DFT results

r2SCAN+rVV10 predicts that CsTlAs (space group C2/m, #12) has a Bader volume averaged over Cs sites of 40.6 Å^3, a Bader volume averaged over Tl sites of 36.8 Å^3 and a Bader volume averaged over As sites of 34.3 Å^3.